Simulation summary

Task: estimate the hybrid DFT (HSE06) result for a Ti_Ga center in cubic GaAs (charge 0, spin 1/2, about D2d symmetry, nucleus: As with 3 Ga at 2.45 to 2.46 Å and 1 Ti at 2.51 Å, 2.51 Å from the atom with the most spin, mean of 4 alike) (remark: the isotropic part lacks core polarization; in a test radical the isotropic part was over 25% off the all-electron value).
Answer: ⁷⁵As isotropic hfcc -47.5 MHz and ⁷⁵As anisotropic HFCC (A∥ − A_iso)/2 -5.14 MHz